Task: estimate the PBEsol result for a (110) superlattice of perovskite SrTiO3 and CaTiO3 (3 and 1 cation planes in turn, stress-free, space group Pnc2, pseudocubic axes a ≤ b) (remark: not checked against measurements; omits the quantum motion that keeps real SrTiO3 non-polar).
Answer: average Ti polar off-centering along a 0.000 angstrom, b component of the average Ti polar displacement 0.000 angstrom and average c-axis polar displacement of titanium atoms 0.111 angstrom

Q: What does r²SCAN+rVV10 give for Ruddlesden-Popper Sr4Ti3O10 with 1 Ca for Sr in 2 formula units (stress-free, space group P1, the ideal Ruddlesden-Popper cell's axes a ≤ b) (remark: not checked against measurements; includes local shifts around the defects)?
A: The average Ti polar off-centering along a is 0.002 angstrom, the b component of the average Ti polar displacement is 0.022 angstrom and the average c-axis polar displacement of titanium atoms is 0.002 angstrom.

Q: What does PBEsol give for a rutile TiO$_2$ supercell (16 formula units) with 1 V substituting for Ti and 1 N for O (minimum-energy configuration among those examined, no residual stress, sp. gr. Cm, rutile parent-cell axes (a ≤ b)) (remark: not checked against measurements; undoped rutile TiO2 comes out much too soft; includes local shifts around the defects)?
A: The average Ti polar off-centering along a is 0.008 angstrom, the b component of the average Ti polar displacement is 0.008 angstrom and the average c-axis polar displacement of titanium atoms is 0.069 angstrom.

Q: What does PBEsol give for anatase TiO2 with 2 Y for Ti and 1 Mo for Ti in 16 formula units (lowest arrangement found, stress-free, space group P1, the ideal anatase cell's axes a ≤ b) (remark: not checked against measurements; includes local shifts around the defects)?
A: The average Ti polar off-centering along a is 0.024 angstrom, the b component of the average Ti polar displacement is 0.013 angstrom and the average c-axis polar displacement of titanium atoms is 0.001 angstrom.